1. Ga<sub>2</sub>CuAgO<sub>4</sub> in P-6m2, hexagonal: hybrid DFT (HSE06) calculated minimum direct energy gap 3.01 eV, calculated SOC-corrected band gap 1.63 eV
2. Lu4Zr3O12 in P-1: hybrid DFT (HSE06) calculated minimum direct energy gap 5.96 eV, calculated SOC-corrected band gap 5.82 eV
3. Cs4MnF6 in R-3c: r2SCAN+U calculated minimum direct energy gap 3.62 eV, calculated SOC-corrected band gap 3.62 eV
4. zircon-type YAsO<sub>4</sub> in I4<sub>1</sub>/amd, tetragonal: hybrid DFT (HSE06) calculated minimum direct energy gap 6.10 eV
5. ZnMg<sub>2</sub>Se<sub>2</sub>S in Cmc2<sub>1</sub>, orthorhombic: r2SCAN+rVV10 calculated minimum direct energy gap 3.11 eV
6. CaYO<sub>4</sub>B in Pnma, orthorhombic: hybrid DFT (HSE06) calculated minimum direct energy gap 6.06 eV, calculated SOC-corrected band gap 6.06 eV
7. LiSbF<sub>4</sub> in P2<sub>1</sub>/c, monoclinic: hybrid DFT (HSE06) calculated minimum direct energy gap 6.43 eV
8. Cd<sub>3</sub>PrP<sub>3</sub> in P6<sub>3</sub>/mmc, hexagonal: hybrid DFT (HSE06) (remark: 4f levels left out) calculated minimum direct energy gap 1.50 eV